DFT results

Compound  System  Functional  Remark  Average initial-state O 1s core-level binding energy shift relative to the same atoms in the defect-free structure [eV]
amorphous InGaZnO4 (cooled at 270 K/ps)  13 O atoms (those within 4 Å of the defect) at an O vacancy holding one H (charge +1; as H on metal; the missing O was bonded to 2 In and 2 Zn; nearest metals In at 1.9 Å, In at 2.4 Å, Zn at 2.8 Å, Zn at 2.8 Å and Zn at 3.0 Å)  r2SCAN  not checked against measurements; a learned potential made the glass; without the cell's charged background, about 0.2 eV higher per unit of positive charge  0.18